Computed values

We ran r²SCAN on La interstitial in a-SrTiO3 (Fermi energy at midgap) (remark: not checked against measurements; a learned potential made the glass) and found that its charge state with the lowest formation energy is 3 e. We ran HSE06 on r²SCAN geometries on substitutional Si on the Sb site at the Sb-core 90° Shockley partial in cubic GaSb (F-43m, cubic) (Burgers vector 1/6⟨112⟩, line along ⟨110⟩, glide plane (111), core structure: glide set, with the double-period reconstruction, one defect per 17.3 Å of line) (remark: not checked against measurements; an electronic state is unsure) and found that its ground-state charge of the core-segregated defect with E_F at the middle of the band gap is -1 e and its thermodynamically stable defect charge state in bulk, midgap Fermi level is -1 e. We ran HSE06 on r²SCAN geometries on C substituting for Si at the C-core 30° basal Shockley partial dislocation in hexagonal CSi (P6_3mc, hexagonal) (4H polytype, Burgers vector 1/3⟨1-100⟩, line along ⟨11-20⟩, glide plane (0001), core structure: glide set, with its core atoms paired along the line, one defect per 12.3 Å of line) (remark: not checked against measurements) and found that its ground-state charge of the core-segregated defect with E_F at the middle of the band gap is 0.00 e and its thermodynamically stable defect charge state in bulk, midgap Fermi level is 0.00 e. When Y interstitial in a-La2O3 (Fermi energy at midgap) is calculated with r²SCAN+rVV10 on r²SCAN geometries (remark: not checked against measurements; a learned potential made the glass), the charge state with the lowest formation energy is 3 e. We ran HSE06 on r²SCAN geometries on Ta_Si at the 90° Shockley partial in cubic Si (Fd-3m, cubic) (Burgers vector 1/6⟨112⟩, line along ⟨110⟩, glide plane (111), core structure: glide set, with the double-period reconstruction, one defect per 15.4 Å of line) (remark: not checked against measurements) and found that its ground-state charge of the core-segregated defect with E_F at the middle of the band gap is 0.00 e, its thermodynamically stable defect charge state in bulk, midgap Fermi level is 0.00 e, its charge transition level ε(+1/0) at the dislocation core, relative to the bulk VBM is 0.34 eV, its charge transition level ε(0/-1) at the dislocation core, relative to the bulk VBM is 0.79 eV, its charge transition level ε(+1/0) in the bulk, relative to the VBM is 0.36 eV and its charge transition level ε(0/-1) in the bulk, relative to the VBM is 0.81 eV. We ran PBEsol on r²SCAN geometries on an extra Ni atom in phosphosilicate glass with one P to eight Si (Fermi level at mid-gap) (remark: not checked against measurements; the glass is a bond-switching model) and found that its charge state with the lowest formation energy is 1 e. When Cd_Ga at an (a+c)-type threading mixed dislocation in hexagonal GaN (P6_3mc, hexagonal) (b = 1/3⟨11-23⟩, line direction [0001], slip plane (1-100), lowest-energy core found, one defect every 10.4 Å along the line) is calculated with HSE06 on r²SCAN geometries (remark: not checked against measurements), the ground-state charge of the core-segregated defect with E_F at the middle of the band gap is -1 e, the thermodynamically stable defect charge state in bulk, midgap Fermi level is -1 e, the charge transition level ε(0/-1) at the dislocation core, relative to the bulk VBM is 1.40 eV and the charge transition level ε(0/-1) in the bulk, relative to the VBM is 0.40 eV. We ran PBEsol on r²SCAN geometries on an isolated Ni atom dissolved in low-density a-SiO2 (Fermi energy at midgap) (remark: not checked against measurements; the glass is a bond-switching model; a higher charge may be more stable) and found that its charge state with the lowest formation energy is 1 e.